With rev-vdW-DF2, we obtain for Si7C4Ge3 [R3m] (at 6 GPa) a mean atomic volume of 13.6 Å3/atom.
Calculations on CdGeIn2O6 [#187] (at 10 GPa) with MACE-MPA-0 (machine-learned potential) yield a mean atomic volume of 12.6 Å3/atom.
Calculations on RuS8Ta4 [#164] (+1.5% biaxial strain in the (0001) plane) with PBE+D3(BJ) yield a mean atomic volume of 17.7 Å3/atom.
With CHGNet 0.3.0 (machine-learned potential), we obtain for GdInPt4 [#216] (+0.75% biaxial strain in the (001) plane) a mean atomic volume of 18.9 Å3/atom.
Calculations on Na4SSe [P4/mmm] (+1% biaxial strain in the (001) plane) with PET-MAD-S 1.6 (machine-learned potential) yield a mean atomic volume of 24.7 Å3/atom.
Calculations on ScSe2TaTe2 [#156] (-2% uniaxial strain along [11-20]) with PBE+D3(BJ) yield a mean atomic volume of 24.5 Å3/atom.
With PET-MAD-S 1.6 (machine-learned potential), we obtain for ordered Cd0.5Zn0.5S0.5Se0.5 [#156] a mean atomic volume of 24.0 Å3/atom.
With PET-OMAD-S+D3(BJ) (machine-learned potential), we obtain for AlB7N8 [#42] (at 2 GPa) a mean atomic volume of 8.7 Å3/atom.